Relaxed structures from a DFT study of Cr on Ge's site in GeO2 (P42/mnm)

They can include metastable forms, forms that only their symmetry keeps from distorting, and reference structures, such as a clean host or a free molecule. Many lattices were held, and may come from another functional. Learned potentials proposed many of the starting structures, and made any amorphous part.

A supercell with the defect (1 Cr, 47 Ge and 96 O atoms, charge -1, net moment 3 μB), relaxed in HSE06:
144
Lattice="0 8.8233 8.6103 8.8233 0 -8.6103 0 8.8233 -8.6103" pbc="T T T"
O 7.473 7.474 -14.35
O 5.267 7.97 -12.916
O 7.969 9.678 -12.915
Ge 8.803 4.391 -11.472
O 7.473 7.474 -11.482
Ge 4.41 8.822 -11.481
O 5.764 10.175 -11.482
O 7.471 11.883 -11.482
O 7.981 5.285 -10.033
Ge 6.622 6.617 -10.044
O 5.267 7.97 -10.047
O 3.558 9.679 -10.047
O 7.971 9.676 -10.047
Ge 6.617 11.029 -10.045
O 5.264 12.382 -10.047
O 7.968 14.088 -10.047
O 7.471 3.059 -8.6
O 5.766 5.762 -8.612
O 3.058 7.47 -8.612
O 7.47 7.473 -8.609
Ge 4.412 8.824 -8.613
O 5.764 10.175 -8.621
O 3.061 11.881 -8.609
O 7.471 11.883 -8.62
Ge 4.412 13.235 -8.605
O 5.765 14.585 -8.609
O 7.97 0.853 -7.174
Ge 6.618 2.206 -7.176
O 5.264 3.559 -7.174
O 3.558 5.265 -7.178
O 7.968 5.264 -7.173
Ge 2.206 6.617 -7.171
Ge 6.614 6.617 -7.176
O 0.853 7.97 -7.178
O 5.254 7.95 -7.188
O 3.539 9.665 -7.188
O 7.978 9.669 -7.18
Ge 2.206 11.025 -7.176
Ge 6.617 11.029 -7.169
O 5.257 12.39 -7.18
O 7.981 14.108 -7.188
Ge 6.621 15.441 -7.176
O 5.743 10.155 -5.806
O 7.492 11.903 -5.806
O 5.764 1.352 -5.739
O 3.063 3.062 -5.739
O 7.471 3.059 -5.738
Ge 4.411 4.412 -5.741
O 1.35 5.761 -5.739
O 5.761 5.761 -5.739
O 3.062 7.474 -5.739
O 7.471 7.462 -5.744
Ge 0.001 8.823 -5.741
Ge 4.432 8.844 -5.749
O 1.349 10.173 -5.739
O 3.05 11.883 -5.744
Ge 4.41 13.236 -5.733
Ge 8.803 13.215 -5.749
O 5.764 14.597 -5.744
O 3.559 0.856 -4.305
Ge 6.617 2.206 -4.305
O 5.266 3.557 -4.305
O 3.559 5.264 -4.305
O 7.968 5.265 -4.305
Ge 2.206 6.617 -4.305
Ge 6.613 6.625 -4.305
O 0.853 7.971 -4.305
O 5.267 7.971 -4.305
O 8.007 9.64 -4.305
O 3.56 9.679 -4.305
Ge 2.213 11.024 -4.305
Cr 6.617 11.029 -4.305
O 0.853 12.379 -4.305
O 5.228 12.418 -4.305
O 3.537 14.109 -4.305
O 7.968 14.087 -4.305
Ge 6.622 15.434 -4.305
O 3.063 3.062 -2.871
Ge 4.411 4.412 -2.869
O 1.35 5.761 -2.871
O 5.762 5.761 -2.871
O 3.062 7.474 -2.871
O 7.471 7.462 -2.866
Ge 0.001 8.823 -2.869
Ge 4.432 8.844 -2.862
O 1.349 10.173 -2.871
O 3.05 11.883 -2.867
Ge 0.002 13.237 -2.871
Ge 4.411 13.236 -2.878
O 1.35 14.584 -2.865
O 5.764 14.597 -2.867
O 3.062 16.297 -2.866
O 5.743 10.155 -2.804
O 7.491 11.904 -2.805
Ge 2.206 2.21 -1.434
O 0.873 3.57 -1.423
O 3.558 5.265 -1.433
Ge 2.206 6.617 -1.439
Ge 6.613 6.618 -1.434
O 0.853 7.97 -1.433
O 5.254 7.95 -1.423
O 3.538 9.665 -1.423
O 7.978 9.669 -1.431
Ge 2.206 11.025 -1.434
Ge 6.617 11.029 -1.442
O 0.853 12.379 -1.437
O 5.257 12.39 -1.431
O 3.555 14.092 -1.438
Ge 2.206 15.441 -1.434
O 0.857 16.79 -1.438
O 1.35 1.354 -0.001
Ge -0.001 4.411 0.003
O 1.353 5.765 0.002
O 3.058 7.47 0.002
O 7.47 7.473 -0.001
Ge 0 8.823 0.005
Ge 4.412 8.824 0.002
O 1.35 10.177 0.001
O 5.764 10.175 0.01
O 3.061 11.881 -0.001
Ge -0.001 13.234 -0.002
Ge 4.412 13.235 -0.005
O 1.353 14.588 -0.002
O 0.853 3.556 1.437
O 3.555 5.269 1.438
Ge 2.206 6.617 1.434
O 0.857 7.966 1.438
O 5.267 7.97 1.437
O 3.559 9.679 1.437
Ge 2.206 11.033 1.434
O 0.873 12.393 1.423
Ge 0.002 4.413 2.871
O 1.35 5.761 2.866
O 3.062 7.473 2.865
Ge 0.001 8.822 2.878
Ge 4.41 8.821 2.871
O 1.362 10.176 2.867
Ge 2.206 6.617 4.305
O 0.875 7.949 4.305
Ge 2.199 11.034 4.305
O 0.852 12.38 4.305
Ge 0.002 8.822 5.732
O 1.361 10.176 5.744
Ge 0 8.823 8.605
